We ran r²SCAN with spin–orbit coupling on SrAsSe₂F in P4/nmm and found that its spin splitting ΔEVB is 0.00 meV, its α (VB spin splitting) is 0.00 eV Å, its conduction band spin-splitting energy is 0.00 meV and its linear spin-splitting coefficient of the conduction band is 0.00 eV Å. We ran r²SCAN with spin–orbit coupling on RbCaBi in P4/nmm and found that its spin splitting ΔEVB is 0.00 meV, its α (VB spin splitting) is 0.00 eV Å, its conduction band spin-splitting energy is 0.00 meV and its linear spin-splitting coefficient of the conduction band is 0.00 eV Å. When MgPtB₂O₆ in R3̄ is calculated with r²SCAN with spin–orbit coupling, the spin splitting ΔEVB is 0.00 meV, the α (VB spin splitting) is 0.00 eV Å, the conduction band spin-splitting energy is 0.00 meV and the linear spin-splitting coefficient of the conduction band is 0.00 eV Å. When GaAgCl₄ in I4̄ is calculated with r²SCAN with spin–orbit coupling, the spin splitting ΔEVB is 36 meV, the α (VB spin splitting) is 0.19 eV Å and the conduction band spin-splitting energy is 0.00 meV. When SrGa2GeO6 in C2/c is calculated with r²SCAN with spin–orbit coupling, the spin splitting ΔEVB is 0.00 meV, the α (VB spin splitting) is 0.00 eV Å, the conduction band spin-splitting energy is 0.00 meV and the linear spin-splitting coefficient of the conduction band is 0.00 eV Å. We ran r²SCAN with spin–orbit coupling on BiGaPt₂Hf₂ in I4̄2d and found that its spin splitting ΔEVB is 4 meV, its α (VB spin splitting) is 0.11 eV Å, its conduction band spin-splitting energy is 33 meV and its linear spin-splitting coefficient of the conduction band is 0.45 eV Å. We ran r²SCAN with spin–orbit coupling on Ca₂Na₃SbS₆ in C2/m and found that its spin splitting ΔEVB is 0.00 meV, its α (VB spin splitting) is 0.00 eV Å, its conduction band spin-splitting energy is 0.00 meV and its linear spin-splitting coefficient of the conduction band is 0.00 eV Å. When C30H34P2S2 in P1 is calculated with r²SCAN with spin–orbit coupling, the spin splitting ΔEVB is 0.00 meV and the conduction band spin-splitting energy is 0.00 meV. We ran r²SCAN with spin–orbit coupling on NaTl5Cl6 in C2/m and found that its spin splitting ΔEVB is 0.00 meV, its α (VB spin splitting) is 0.00 eV Å, its conduction band spin-splitting energy is 0.00 meV and its linear spin-splitting coefficient of the conduction band is 0.00 eV Å. When Ba₃Si₂ in P4₃2₁2 is calculated with r²SCAN with spin–orbit coupling, the spin splitting ΔEVB is 5 meV and the conduction band spin-splitting energy is 5 meV. When Cs6MgBr8 in Fm-3m is calculated with r²SCAN with spin–orbit coupling, the spin splitting ΔEVB is 0.00 meV, the α (VB spin splitting) is 0.00 eV Å, the conduction band spin-splitting energy is 0.00 meV and the linear spin-splitting coefficient of the conduction band is 0.00 eV Å. When CeNaClF₄ in C2/m is calculated with r²SCAN with spin–orbit coupling, the spin splitting ΔEVB is 0.00 meV, the α (VB spin splitting) is 0.00 eV Å, the conduction band spin-splitting energy is 0.00 meV and the linear spin-splitting coefficient of the conduction band is 0.00 eV Å. When TaKBr₆ in F4̄3m is calculated with r²SCAN with spin–orbit coupling, the spin splitting ΔEVB is 0.00 meV and the conduction band spin-splitting energy is 0.00 meV. We ran r²SCAN with spin–orbit coupling on SrPoB₂O₆ in R3̄ and found that its spin splitting ΔEVB is 0.00 meV, its α (VB spin splitting) is 0.00 eV Å, its conduction band spin-splitting energy is 0.00 meV and its linear spin-splitting coefficient of the conduction band is 0.00 eV Å. We ran r²SCAN with spin–orbit coupling on MgAg₂SrF₆ in P2₁/c and found that its spin splitting ΔEVB is 0.00 meV, its α (VB spin splitting) is 0.00 eV Å, its conduction band spin-splitting energy is 0.00 meV and its linear spin-splitting coefficient of the conduction band is 0.00 eV Å. When Bi₂AcTlO₆ in R3 is calculated with r²SCAN with spin–orbit coupling, the spin splitting ΔEVB is 61 meV and the conduction band spin-splitting energy is 200 meV. We ran r²SCAN with spin–orbit coupling on PdK₂Br₄F₂ in C2/m and found that its spin splitting ΔEVB is 0.00 meV, its α (VB spin splitting) is 0.00 eV Å, its conduction band spin-splitting energy is 0.00 meV and its linear spin-splitting coefficient of the conduction band is 0.00 eV Å. We ran r²SCAN with spin–orbit coupling on Ag₂CePbCl₈ in P2/m and found that its spin splitting ΔEVB is 0.00 meV, its α (VB spin splitting) is 0.00 eV Å, its conduction band spin-splitting energy is 0.00 meV and its linear spin-splitting coefficient of the conduction band is 0.00 eV Å. When Ga₂₃O₂₇N₅ in P1 is calculated with r²SCAN with spin–orbit coupling, the spin splitting ΔEVB is 0.00 meV and the conduction band spin-splitting energy is 0.00 meV. We ran r²SCAN with spin–orbit coupling on MgAgKS₂ in P2/c and found that its spin splitting ΔEVB is 0.00 meV, its α (VB spin splitting) is 0.00 eV Å, its conduction band spin-splitting energy is 0.00 meV and its linear spin-splitting coefficient of the conduction band is 0.00 eV Å. When PdAgSbO₄ in Imma is calculated with r²SCAN with spin–orbit coupling, the spin splitting ΔEVB is 0.00 meV, the α (VB spin splitting) is 0.00 eV Å, the conduction band spin-splitting energy is 0.00 meV and the linear spin-splitting coefficient of the conduction band is 0.00 eV Å. When ThMgIr2H6 in R-3m is calculated with r²SCAN with spin–orbit coupling, the spin splitting ΔEVB is 0.00 meV, the α (VB spin splitting) is 0.00 eV Å, the conduction band spin-splitting energy is 0.00 meV and the linear spin-splitting coefficient of the conduction band is 0.00 eV Å. We ran r²SCAN with spin–orbit coupling on C₁₄H₁₂CdN₈S₂ in P1̄ and found that its spin splitting ΔEVB is 0.00 meV, its α (VB spin splitting) is 0.00 eV Å, its conduction band spin-splitting energy is 0.00 meV and its linear spin-splitting coefficient of the conduction band is 0.00 eV Å. We ran r²SCAN with spin–orbit coupling on RbCa2NpO6 in R3 and found that its spin splitting ΔEVB is 44 meV, its α (VB spin splitting) is 0.21 eV Å and its conduction band spin-splitting energy is 29 meV.